LMBJ run on cadmium silicon diphosphide chalcopyrite, +2.4% uniaxial strain along [110] finished: calculated band gap = 1.90 eV; vs experimental value: unstrained CdSiP2 (chalcopyrite, I-42d): band gap = 2.2 eV (298 K)
HSE06 run on KLaTi2O6 (#12), -2% uniaxial strain along [010] finished: calculated band gap = 5.06 eV
r2SCAN+rVV10 run on Pt3CdO6 (#65), on the lattice of Pt3ZnO6 finished: calculated band gap = 0.56 eV
HISS run on TiWRu2 (#63) finished: calculated band gap = 0.00 eV
AM05 run on YPd2Sn (#225) finished: calculated band gap = 0.00 eV; vs experimental value: band gap = 0 eV (D0_3 (BiF3 type), a metal, no gap)
HSE06 run on PtNiCuAl3 (#156), -1.2% uniaxial strain along [1-100] finished: calculated band gap = 0.00 eV
B1WC run on Cd3Zn3SeTe5 (P3m1), at 1.5 GPa finished: calculated band gap = 1.19 eV
r²SCAN run on Y2GaN3 (#71) finished: calculated band gap = 1.45 eV
HSE06 run on MgY2HfO6 (#148) finished: calculated band gap = 6.19 eV
HSE06 run on Hg2CuSbS4 (#121) finished: calculated band gap = 1.20 eV
HSE06+D3(BJ) run on C5Bi4 (#161) finished: calculated band gap = 0.00 eV
optB88-vdW run on Mg3Ti2Ru (P4/mmm), on the lattice of Mg3Sc2Ru finished: calculated band gap = 0.00 eV
vdW-DF-C09 run on BaIrSiO6 (#149), +2% uniaxial strain along [11-20], other dimensions held finished: calculated band gap = 0.00 eV
BEEF-vdW run on ordered Mg0.5Cd0.5S0.5Se0.5 (#25), +0.8% biaxial strain in the (010) plane finished: calculated band gap = 1.62 eV
HSE06 run on ordered Na0.5Rb0.5SrCl3 (#146) finished: calculated band gap = 6.57 eV
rev-vdW-DF2 run on γ-indium(II) selenide finished: calculated band gap = 0.16 eV; vs experimental value: band gap = 1.32 eV (rhombohedral, indirect)
PBEsol+U run on SrV2O6 (C2/m), on the lattice of BaV2O6 finished: calculated band gap = 2.91 eV
HSEsol run on Sr2NbO4 (#139), -1% uniaxial strain along [110] finished: calculated band gap = 0.00 eV
r2SCAN+SOC run on ordered Cs0.5K0.5MgSb0.5As0.5 (#44) finished: calculated band gap = 1.37 eV
PBEsol+SOC run on Mn4Rh4BiSb3 (#215) finished: calculated band gap = 0.00 eV
LDA run on HfRuRhAl (#216) finished: calculated band gap = 0.00 eV
TM run on YAu2AgGa2 (P-3m1) finished: calculated band gap = 0.00 eV
PBEsol run on MnFePd (#107) (remark: not the ground state) finished: calculated band gap = 0.00 eV
HSE06 run on NbMoSi4C6 (#25) finished: calculated band gap = 0.00 eV
DD-PBE0 run on GaAl3BP5 (R3m), +2% biaxial strain in the (0001) plane finished: calculated band gap = 1.44 eV
AM05 run on InGaAs2 (P3m1) finished: calculated band gap = 0.00 eV; vs experimental value: Ga0.5In0.5As (alloy): band gap = 0.8 eV (polycrystal, 100 K, direct, n = 5e16 to 2.5e18 cm-3, photoconductivity)
AM05+SOC run on NaLiRaSnSe4 (#82), +3.6% uniaxial strain along [001], other dimensions held finished: calculated band gap = 1.88 eV
r2SCAN+rVV10 run on TaTe2H (#160) finished: calculated band gap = 1.49 eV
HSE06 run on Cu3TaS3Te (#160), +1.12% shear strain between [0001] and [1-100] finished: calculated band gap = 2.47 eV
r2SCAN+rVV10 run on Mg6Hf2ZrIn3 (#12), at 2 GPa finished: calculated band gap = 0.00 eV
DD-PBE0 run on NaBaYWO6 (#216) finished: calculated band gap = 4.32 eV
r²SCAN run on Pt3Zn (I4/mmm), on the lattice of Ir3Zn finished: calculated band gap = 0.00 eV